First-principles data

transition-state theory on ωB97M-V//r2SCAN+rVV10 run on amorphous SiO₂ with 4.1 OH/nm², reaction Mo(CO)6 → Mo(CO)5* + CO at a full inhibitor layer of bis(dimethylamino)dimethylsilane (bound by SiMe2(NMe2)2 + H* → SiC4H12N* + C2H7N; 2.1 per nm²), A = 1.45 nm², P = 10 Pa (remark: not checked against measurements; one patch of a glass that a learned potential made; the slab has a lower form; with estimated vibrations) finished: k_B T² d ln k/dT for the reaction from the adsorbed state at 250 °C = 1.42 eV, log k (base 10, k in s⁻¹) for the surface reaction from the adsorbed state at 250 °C = -1.1, log10 of the back-reaction rate constant in s⁻¹ at 250 °C = 9.1, lg of the reactive collision probability at the surface at 250 °C = -12.8
transition-state theory on r2SCAN+rVV10 run on amorphous Si3N4 with 4.3 NH2 and 4.3 NH per nm², reaction N-H* + Hf(OtBu)4 → N-Hf(OtBu)3* + tBuOH (Hf(OtBu)4 = tetrakis(tert-butoxo)hafnium), 2.33 nm² cell, gas at 10 Pa (remark: this method missed its lab check on sticking probabilities; its edge-sharing tetrahedra may be unusually reactive; one patch of a glass that a learned potential made; the slab has a lower form) finished: k_B T² d ln k/dT for the reaction from the adsorbed state at 250 °C = 0.42 eV, log₁₀ of the Arrhenius prefactor for the surface reaction starting from the adsorbed state, in s⁻¹, at 250 °C = 13.2, log k (base 10, k in s⁻¹) for the surface reaction from the adsorbed state at 250 °C = 9.2, log10 of the back-reaction rate constant in s⁻¹ at 250 °C = 9.9, lg of the reactive collision probability at the surface at 250 °C = -1.4
transition-state theory on rev-vdW-DF2//r2SCAN+rVV10 run on bare W(110), reaction Mo(PhEt)2 → C16H19Mo* + H* (by C-H scission; Mo(PhEt)2 = bis(ethylbenzene)molybdenum) at a full inhibitor layer of bis(dimethylamino)dimethylsilane (bound by SiMe2(NMe2)2 → SiC4H12N* + C2H6N*; 1.3 per nm²), less one molecule per cell,, 1.48 nm² cell, gas at 10 Pa (remark: not checked against measurements; crowded by its periodic images; with estimated vibrations) finished: k_B T² d ln k/dT for the reaction from the adsorbed state at 250 °C = 0.46 eV, log k (base 10, k in s⁻¹) for the surface reaction from the adsorbed state at 250 °C = 8.7
transition-state theory on rev-vdW-DF2//r2SCAN+rVV10 run on bare (110) face of molybdenum, reaction Ru(EtCp)2 → C14H17Ru* + H* (by C-H scission; Ru(EtCp)2 = bis(ethylcyclopentadienyl)ruthenium) at a full inhibitor layer of butanethiol (bound by BuSH → C4H9S* + ½ H2; 5.9 per nm²), less one molecule per cell,, A = 1.54 nm², P = 10 Pa (remark: not checked against measurements; an unconfirmed saddle; the inhibitors move aside, over an unknown barrier; with estimated vibrations) finished: k_B T² d ln k/dT for the reaction from the adsorbed state at 250 °C = 1.53 eV, log k (base 10, k in s⁻¹) for the surface reaction from the adsorbed state at 250 °C = -1.8, log10 of the back-reaction rate constant in s⁻¹ at 250 °C = 6.4, lg of the reactive collision probability at the surface at 250 °C = -15.2
transition-state theory on optB88-vdW//r2SCAN+rVV10 run on bare (0001) face of ruthenium, reaction Ru(tmm)(CO)3 → C7H5O3Ru* + H* (by C-H scission; Ru(tmm)(CO)3 = tricarbonyl(trimethylenemethane)ruthenium) at a full inhibitor layer of ethanethiol (bound by EtSH → C2H5S* + ½ H2; 6.3 per nm²), less one molecule per cell,, A = 1.57 nm², P = 10 Pa (remark: not checked against measurements; an unconfirmed saddle; the inhibitors move aside, over an unknown barrier; with estimated vibrations) finished: k_B T² d ln k/dT for the reaction from the adsorbed state at 250 °C = 2.04 eV, log k (base 10, k in s⁻¹) for the surface reaction from the adsorbed state at 250 °C = -7.2, log10 of the back-reaction rate constant in s⁻¹ at 250 °C = 2.9, lg of the reactive collision probability at the surface at 250 °C = -20.7
transition-state theory on rev-vdW-DF2//r2SCAN+rVV10 run on amorphous Al₂O₃ with 7.2 OH/nm², reaction [C6H6N]* + W(CO)6 → [C6H6N]W(CO)5* + CO at a full inhibitor layer of aniline (bound by aniline + OH* → C6H6N* + H2O; 4.5 per nm²), less one molecule per cell,, A = 1.11 nm², P = 10 Pa (remark: not checked against measurements; one patch of a glass that a learned potential made; the slab has a lower form; with estimated vibrations) finished: k_B T² d ln k/dT for the reaction from the adsorbed state at 250 °C = 2.02 eV, log k (base 10, k in s⁻¹) for the surface reaction from the adsorbed state at 250 °C = -7.3, log10 of the back-reaction rate constant in s⁻¹ at 250 °C = 4.8, lg of the reactive collision probability at the surface at 250 °C = -20.9
transition-state theory on optB88-vdW//r2SCAN+rVV10 run on bare (111) face of copper, reaction [C4H9O3P]H* + Hf(NEtMe)4 → [C4H9O3P]Hf(NEtMe)3* + HNEtMe (Hf(NEtMe)4 = tetrakis(ethylmethylamido)hafnium) at a full inhibitor layer of butylphosphonic acid (bound by BuPO3H2 → PC4H10O3* + ½ H2; 5.4 per nm²), less one molecule per cell,, A = 1.48 nm², P = 10 Pa (remark: not checked against measurements; an unconfirmed saddle; the reference layer relaxed to a lower form; with estimated vibrations) finished: k_B T² d ln k/dT for the reaction from the adsorbed state at 250 °C = 1.49 eV, log k (base 10, k in s⁻¹) for the surface reaction from the adsorbed state at 250 °C = -3.5, lg of the reactive collision probability at the surface at 250 °C = -16.7
transition-state theory on HSE06-D3(BJ)//r2SCAN+rVV10 run on amorphous HfO2 with 6.7 OH per nm², reaction Hf(NEtMe)4 → HfC12H32N4(H)* (in which the surface's O-H bond parts, with what it took from the surface in brackets; Hf(NEtMe)4 = tetrakis(ethylmethylamido)hafnium) at a full inhibitor layer of bis(dimethylamino)dimethylsilane (bound by SiMe2(NMe2)2 + H* → SiC4H12N* + C2H7N; 1.7 per nm²), 1.19 nm² cell, gas at 10 Pa (remark: not checked against measurements; one patch of a glass that a learned potential made; with estimated vibrations) finished: k_B T² d ln k/dT for the reaction from the adsorbed state at 250 °C = 0.54 eV, log k (base 10, k in s⁻¹) for the surface reaction from the adsorbed state at 250 °C = 6.2, base-10 logarithm of the per-site forward rate in s⁻¹ at 250 °C, assuming no reverse reaction = -0.3
transition-state theory on optB88-vdW//r2SCAN+rVV10 run on pristine TiN(100), reaction Ru(tmm)(CO)3 → Ru(tmm)(CO)2* + CO* (Ru(tmm)(CO)3 = tricarbonyl(trimethylenemethane)ruthenium) at a full inhibitor layer of ethanol (bound by EtOH → C2H5O* + ½ H2; 6.7 per nm²), less one molecule per cell,, A = 1.78 nm², P = 10 Pa (remark: not checked against measurements; with estimated vibrations) finished: k_B T² d ln k/dT for the reaction from the adsorbed state at 250 °C = 1.72 eV, log k (base 10, k in s⁻¹) for the surface reaction from the adsorbed state at 250 °C = -5.3, log10 of the back-reaction rate constant in s⁻¹ at 250 °C = 9.4, base-10 logarithm of the per-site forward rate in s⁻¹ at 250 °C, assuming no reverse reaction = -12.5
transition-state theory on r2SCAN+rVV10 run on amorphous Ta₂O₅ with 4.7 OH/nm², reaction O-H* + Ru(chd)(CO)3 → O-Ru(CO)3(chd·H)* (Ru(chd)(CO)3 = tricarbonyl(1,3-cyclohexadiene)ruthenium), A = 1.27 nm², P = 10 Pa (remark: this method missed its lab check on sticking probabilities; one patch of a glass that a learned potential made; the slab has a lower form; with estimated vibrations) finished: k_B T² d ln k/dT for the reaction from the adsorbed state at 250 °C = 1.35 eV, log₁₀ of the Arrhenius prefactor for the surface reaction starting from the adsorbed state, in s⁻¹, at 250 °C = 11.6, log k (base 10, k in s⁻¹) for the surface reaction from the adsorbed state at 250 °C = -1.5, base-10 logarithm of the per-site forward rate in s⁻¹ at 250 °C, assuming no reverse reaction = -6.0